{"formula": "Ag6AsPS8", "sg": "Pm, monoclinic", "xc": "PET-MAD-S 1.6 (machine-learned potential)", "formation energy [eV per atom]": -0.23}
{"formula": "SnIn2Sr3Ge", "sg": "Imm2, orthorhombic", "xc": "vdW-DF3-opt2", "formation energy [eV per atom]": -0.57}
{"formula": "Al3InAs3N", "sg": "Pm, monoclinic", "xc": "r2SCAN", "formation energy [eV per atom]": -0.49}
{"formula": "SnCsP", "sg": "R3m, rhombohedral", "xc": "RPA@r²SCAN", "formation energy [eV per atom]": -0.42}
{"formula": "Sc6Co3In2Ga", "sg": "Cmmm", "xc": "r2SCAN", "remark": "doubtful", "formation energy [eV per atom]": -0.50}
{"formula": "TiReSeTe3", "sg": "P3m1", "xc": "LDA", "formation energy [eV per atom]": -0.28}
{"formula": "RhCo3Al4", "sg": "P4/mmm", "xc": "mBEEF", "formation energy [eV per atom]": -0.84}
{"formula": "PdYLiSi", "sg": "F-43m, cubic", "xc": "PET-OMat-S (machine-learned potential)", "formation energy [eV per atom]": -0.70}